First-principles data

Co(CO)3(NO) adsorbed on Co/Si-terminated CoSi(100) precovered with 5.1 CH3 per nm², 1.17 nm² cell by rev-vdW-DF2 (remark: the surface itself rearranges; the layer rearranges into a higher form than its reference, and a lower one may exist; an adsorbed state may be short-lived) => q_ads (Bader) -2.14 e, change in work function due to adsorption 0.56 eV, maximum harmonic vibrational wavenumber of the adsorbate 1998 cm^-1
O on TaSi2(10-12), Si-terminated and precovered with 15.7 Si adatoms/nm², 1.53 nm² cell by rev-vdW-DF2 (remark: the surface itself rearranges; the layer rearranges into a lower form than its reference; the layer has a lower arrangement that the search missed; the layer is metastable) => q_ads (Bader) -1.62 e, change in work function due to adsorption 0.06 eV, maximum harmonic vibrational wavenumber of the adsorbate 675 cm^-1
dmpd adsorbed on Ru(10-15) precovered with 13.3 O per nm², 1.35 nm² cell, dmpd: 2,4-dimethylpentadienyl by rev-vdW-DF2 (remark: the layer rearranges into a higher form than its reference, and a lower one may exist; the search may have missed a lower arrangement of the layer) => q_ads (Bader) 0.33 e, change in work function due to adsorption -1.21 eV, maximum harmonic vibrational wavenumber of the adsorbate 3151 cm^-1
adsorbed Mo(PF3)6 on Mo(110) with preadsorbed NH at 6.8 per nm², 1.75 nm² cell by rev-vdW-DF2 => q_ads (Bader) -0.09 e, change in work function due to adsorption 0.05 eV, maximum harmonic vibrational wavenumber of the adsorbate 907 cm^-1
Mo(C6H6)(ads) on Mo3Si(110) with Si termination and a precoverage of 17.7 Si/nm², 1.35 nm² cell by rev-vdW-DF2 (remark: the search may have missed a lower arrangement of the layer) => q_ads (Bader) 0.39 e, change in work function due to adsorption -0.80 eV, maximum harmonic vibrational wavenumber of the adsorbate 3117 cm^-1
CO adsorbed on Ru/Si-terminated CsCl-type RuSi(110) precovered with 14.4 Si per nm², 0.97 nm² cell by rev-vdW-DF2 (remark: an adsorbed state may be short-lived) => q_ads (Bader) -1.16 e, change in work function due to adsorption 0.46 eV, maximum harmonic vibrational wavenumber of the adsorbate 1636 cm^-1
Si(100)-(2×1) with one Br on each dimer atom and adsorbed CF2, coverage 0.85 per nm², intact by r²SCAN+rVV10 (remark: at best metastable, as a reacted form is lower in r2SCAN+rVV10) => adsorbate net charge from Bader analysis -0.01 e, vacuum energy level shift on adsorption -0.02 eV
HCl on the Si-terminated RhSi(011) surface (MnP type, axes b < a < c) with a precoverage of 8.8 Cl per nm², 1.58 nm² cell by rev-vdW-DF2 => q_ads (Bader) 0.05 e, change in work function due to adsorption -0.09 eV, maximum harmonic vibrational wavenumber of the adsorbate 2054 cm^-1
SiI3/MoSi2(110) (tetragonal phase, Mo/Si-terminated) by rev-vdW-DF2 => q_ads (Bader) -0.50 e, ΔΦ_ads at an area of 1.25 nm² per adsorbate 0.39 eV, maximum harmonic vibrational wavenumber of the adsorbate 372 cm^-1
RuCp2 adsorbed on bare TiN(111), ending in Ti, coverage 1.08 per nm², intact by r²SCAN+rVV10 (remark: partly dissociated, with a bond stretched by over 18%; may include a change of the slab's magnetic state; the slab's magnetism is unchecked; the slab's magnetism is probably much exaggerated; at best metastable, as a reacted form is lower in r2SCAN+rVV10) => adsorbate net charge from Bader analysis -3.41 e, adsorbate-induced work function change -1.13 eV, absolute Hirshfeld spin moment of the adsorbate 0.06 μ_B
CH3CHCHC/Rh(100) by rev-vdW-DF2 => q_ads (Bader) -0.35 e, ΔΦ_ads at an area of 1.16 nm² per adsorbate -0.55 eV, maximum harmonic vibrational wavenumber of the adsorbate 3017 cm^-1
Cl2 adsorbed on bare bixbyite-structured Y2O3(111), coverage 0.52 per nm², intact by r²SCAN+rVV10 (remark: at best metastable, as a reacted form is lower in r2SCAN+rVV10) => adsorbate net charge from Bader analysis -0.37 e, vacuum energy level shift on adsorption 0.59 eV
Si2H6 adsorbed on Si-terminated tetragonal WSi2(112) precovered with 12.9 O per nm², 1.24 nm² cell by rev-vdW-DF2 (remark: the surface itself rearranges; may include a further rebuilding of the surface) => q_ads (Bader) 0.09 e, change in work function due to adsorption -0.67 eV, maximum harmonic vibrational wavenumber of the adsorbate 2184 cm^-1
Ni(tmeda)(C2H4)Cl adsorbed on Al-terminated Ni2Al3(10-11), tmeda: tetramethylethylenediamine by rev-vdW-DF2 (remark: some starts fell apart, so it may be short-lived) => q_ads (Bader) -3.03 e, ΔΦ_ads at an area of 1.93 nm² per adsorbate -0.38 eV, maximum harmonic vibrational wavenumber of the adsorbate 3056 cm^-1
Al(CH3)3* on Al/Sc-terminated Al3Sc(111) precovered with 4.3 N(CH3)2/nm², 1.16 nm² cell by rev-vdW-DF2 (remark: the surface itself rearranges) => q_ads (Bader) -0.04 e, change in work function due to adsorption 0.70 eV, maximum harmonic vibrational wavenumber of the adsorbate 3018 cm^-1
dicobalt hexacarbonyl tert-butylacetylene adsorbed on hydroxylated hexagonal La2O3(0001), with 10.0 OH per nm², coverage 0.83 per nm², intact by r²SCAN+rVV10 (remark: one of several forms of this termination; the surface is metastable, as it has a lower form; a bond of the surface opens) => adsorbate net charge from Bader analysis -0.37 e, vacuum energy level shift on adsorption 1.82 eV
Zr(CH3NCH2)(N(CH3)2)2Cp adsorbed on Al-terminated D023-ZrAl3(110) by rev-vdW-DF2 => q_ads (Bader) -1.45 e, ΔΦ_ads at an area of 2.45 nm² per adsorbate -0.85 eV, maximum harmonic vibrational wavenumber of the adsorbate 3175 cm^-1
Ge(100)-(2×1) with one H on each dimer atom and adsorbed Si2Cl6, coverage 0.78 per nm², intact by r²SCAN+rVV10 => adsorbate net charge from Bader analysis -0.06 e, vacuum energy level shift on adsorption 0.09 eV
CH3 on acac-precovered (2.5 nm⁻²) Al-terminated RuAl(100), 1.61 nm² cell, acac: acetylacetonate by rev-vdW-DF2 => q_ads (Bader) -0.78 e, change in work function due to adsorption 0.03 eV, maximum harmonic vibrational wavenumber of the adsorbate 2985 cm^-1
SiMe3(NMe2) adsorbed on GaN(0001), with three Cl for every four top Ga atoms, coverage 0.95 per nm², intact by r²SCAN+rVV10 (remark: the gap nearly closes, so it's sensitive to the cell and method; the slab has an unscreened polarization field) => adsorbate net charge from Bader analysis 0.01 e, vacuum energy level shift on adsorption -0.14 eV
GaMe3 adsorbed on hydroxylated monoclinic ZrO2(001), with 7.5 bridging OH per nm², coverage 0.93 per nm², intact by r²SCAN+rVV10 => adsorbate net charge from Bader analysis -0.04 e, vacuum energy level shift on adsorption 0.25 eV
Co(acac)3 adsorbed on Si-terminated CoSi2(111) precovered with 5.4 Cl per nm², 1.49 nm² cell, acac: acetylacetonate by rev-vdW-DF2 => q_ads (Bader) -0.97 e, change in work function due to adsorption -1.16 eV, maximum harmonic vibrational wavenumber of the adsorbate 3120 cm^-1
Ta(CH3O)2(NH2) adsorbed on (10-11)-oriented ε-TaN terminated by nitrogen atoms by rev-vdW-DF2 => q_ads (Bader) 0.29 e, ΔΦ_ads at an area of 1.12 nm² per adsorbate -0.83 eV, maximum harmonic vibrational wavenumber of the adsorbate 3452 cm^-1
IrO/Ir(100) by rev-vdW-DF2 => q_ads (Bader) -0.07 e, ΔΦ_ads at an area of 1.19 nm² per adsorbate 0.33 eV, maximum harmonic vibrational wavenumber of the adsorbate 937 cm^-1
CF2 on the clean TiO2-terminated tetragonal SrTiO3(001) surface, coverage 0.83 per nm², intact by r²SCAN+rVV10 (remark: the real surface's reconstruction is left out; at best metastable, as a reacted form is lower in r2SCAN+rVV10) => adsorbate net charge from Bader analysis 0.05 e, vacuum energy level shift on adsorption 0.55 eV
SiH3SiH2SiH2 on Ni/Si-terminated NiSi(111) with 7.8 preadsorbed Ni atoms/nm², 1.16 nm² cell by rev-vdW-DF2 (remark: an adsorbate has partly split; an adsorbed state may be short-lived) => q_ads (Bader) 0.28 e, change in work function due to adsorption 0.03 eV, maximum harmonic vibrational wavenumber of the adsorbate 2140 cm^-1
AlH(CH3)2* on Al/Ir-terminated IrAl(110) precovered with 7.8 CH3/nm², 1.02 nm² cell by rev-vdW-DF2 (remark: an adsorbed state may be short-lived) => q_ads (Bader) 0.01 e, change in work function due to adsorption 0.26 eV, maximum harmonic vibrational wavenumber of the adsorbate 3001 cm^-1